First-principles data

We ran DFT-r2SCAN on RhY (space group Cmcm) and found that its lightness in the CIE L*a*b* color space is 81, its CIELAB a* is 0.00, its b* (CIELAB color) is 2 and its colour coordinate C* (CIELAB) is 2.
We ran DFT-r2SCAN on Al5PtMg (space group P4/mmm) and found that its ρλ along the worst axis is 14.0 ×10⁻¹⁶ Ω m².
We ran DFT-r2SCAN on ZnRh5Y2B2 (space group P4/mbm) and found that its interband ε2 averaged over 800–2500 nm is 27.
When Co5Fe (space group P-3m1) is calculated with DFT-r2SCAN, the avg. Bader vol. (Fe) is 10.7 Å³ and the avg. Bader vol. (Co) is 11.2 Å³.
When YCo2CmO6 (space group Pmc21) is calculated with r2SCAN+U shifted to the HSE06 gap, the n (E ∥ a, λ = 589 nm) is 2.51, the refractive index for 589 nm light polarised parallel to the b-axis is 2.51 and the refractive index for 589 nm light polarised parallel to the c-axis is 2.55.
When Y2Zr4Zn3N3 (space group C2/c) is calculated with DFT-r2SCAN, the plasma energy ħω_p is 2.32 eV, the Fermi velocity vF (rms) is 3.09 ×10⁵ m/s, the ρ0 × λ is 30.9 ×10⁻¹⁶ Ω m², the lowest plasma frequency ωp is 1.35 eV, the largest principal plasma frequency is 2.69 eV and the ρ × λ (best axis) is 24.1 ×10⁻¹⁶ Ω m².
When Fr3LaF6 (space group C2/m) is calculated with DFT-r2SCAN, the EFG Vzz (La) is -2.83 ×10²¹ V/m², the η of the EFG at La is 0.95, the magnitude of e²qQ/h at the La site is 14.1 MHz and the highest ν_NQR(La) is 2.72 MHz.
When C3H4N8O4 (space group P-1) is calculated with r2SCAN+rVV10, the electron effective mass at 9° from the c axis is 6.3 m_0, the conduction-band effective mass 13° off the ac-plane normal is 9.6 m_0 and the electron effective mass along a direction 13° from [100] is 19 m_0.
We ran DFT-r2SCAN on Ba2YO4 (space group I4/mmm) and found that its shortest Y–O bond length is 2.20 Å and its shortest Ba–O bond length is 2.52 Å.
When Rb2PtClF3 (space group Amm2) is calculated with DFT-r2SCAN, the effective electron mass in the c direction is 0.99 m_0, the electron effective mass along the b axis is 1.9 m_0 and the electron effective mass along a is 13 m_0.
We ran DFT-r2SCAN on RhMo2 (space group I4/mmm) and found that its ρλ along the worst axis is 12.4 ×10⁻¹⁶ Ω m².
When NbCoLaCaO6 (space group Pc) is calculated with r2SCAN+U, the mh* (14° from c*) is 3.7 m_0, the mh* (∥ b) is 7.4 m_0 and the hole band mass in a direction inclined at 14° to [100] is 15 m_0.
We ran DFT-r2SCAN on SnInAu6 (space group I4/mmm) and found that its average Bader charge of Au is -0.29 e, its average Bader charge of In is 0.89 e and its average Bader charge of Sn is 0.85 e.
We ran DFT-r2SCAN on Co2Sc7S2 (space group Imm2) and found that its ε″ (interband, 0.5 eV) is 48, its ε″ (interband, 0.75 eV) is 40, its ε″ (interband, 1 eV) is 34, its ε″ (interband, 1.25 eV) is 21, its ε″ (interband, 1.5 eV) is 18 and its ε″ (interband, 2 eV) is 17.
We ran r2SCAN+rVV10 shifted to the HSE06 gap on Ba3NCl3 (space group C2/m) and found that its static refractive index n(0) is 1.88, its clamped-ion dielectric permittivity ε(∞) is 3.55, its real refractive index (589 nm) is 1.96, its optical anisotropy Δn in the long-wavelength limit is 0.135, its birefringence at 589 nm is 0.181 and its photon energy at which the direct absorption coefficient reaches 1 μm⁻¹ is 2.98 eV.
When Ba2VF6 (space group P21/c) is calculated with r2SCAN+U, the Pugh's ratio B/G is 2.23, the longitudinal sound velocity is 3.65 km s⁻¹, the vt is 1.94 km s⁻¹, the Debye sound velocity vD is 2.16 km s⁻¹, the θD is 250 K and the minimum lattice thermal conductivity is 0.63 W/m-K.